Within ωB97X-D3(BJ), an intermediate species in the gas-phase formation of Al(GeH2F)F2 from AlF3 and GeH2 via insertion (singlet state, after bond formation but before bond cleavage) is found to have an Al–F distance (bond broken in the reaction) of 1.74 Å, a Mayer bond order of the Al–F bond broken in the reaction of 0.74, an Al-Ge bond distance (bond that forms during the reaction) of 2.76 Å, a Mayer bond order of the Al–Ge bond formed in the reaction of 0.25, a Ge-F bond distance (bond that forms during the reaction) of 2.09 Å and a Mayer bond order of the Ge–F bond formed in the reaction of 0.32.